Simulation summary

Compound, Space group, System, Theory, Remark, Surface energy per unit area [J/m²]
(010)-oriented monoclinic AgZnGaTe3 surface, Cm, 8.7 Å thick film, AM05, doubtful: it includes the strain energy of another functional's geometry, 0.26